Computed values

beta-NaFeO2-type ZnGeN2, niobium atom occupying a zinc lattice site (Nb_Zn), 1 in every 8 substituted by DFT (PBEsol) -> energy of substitution 2.70 eV
PbCd3Se2Te2 (Cm), bismuth atom occupying a tellurium lattice site (Bi_Te) (next to 4 Cd), 1 in every 8 substituted by vdW-DF3-opt1 (remark: doubtful: it includes the strain energy of another functional's geometry) -> energy of substitution 1.51 eV
In6Ga2As5Sb3 (Pm), Sn substituting for As (site 3 of 5), 1 in 10 by DFT (PBEsol) -> energy of substitution 0.78 eV
ordered In0.25Ga0.75Se, germanium atom occupying a gallium lattice site (Ge_Ga) (site 3 of 3) in a sheet, 1 in every 12 substituted by PBEsol+D3(BJ) (remark: doubtful: it includes the strain energy of another functional's geometry) -> energy of substitution 1.53 eV
Hf2Au2In (P4_2/mnm), lead atom occupying an indium lattice site (Pb_In), 1 in every 8 substituted by r2SCAN+SOC (remark: doubtful: it includes the strain energy of another functional's geometry) -> energy of substitution 0.95 eV
Pt3Ni5Ge3Si5 (Cm), Ag substituting for Ni (next to 3 Ge, 3 Ni, 1 Pt and 3 Si), 1 in 10 by r2SCAN+rVV10 (remark: doubtful: it includes the strain energy of another functional's geometry) -> energy of substitution 2.28 eV
Sn3Ge8Si3 (Cm), gallium atom occupying a germanium lattice site (Ga_Ge) (site 5 of 8), 1 in every 16 substituted by optB88-vdW (remark: doubtful: it includes the strain energy of another functional's geometry) -> energy of substitution -0.11 eV
Mg2Rh5B2Ge (P4/mbm), aluminum atom occupying a germanium lattice site (Al_Ge), 1 in every 4 substituted by hybrid DFT (HSE06) -> energy of substitution -0.85 eV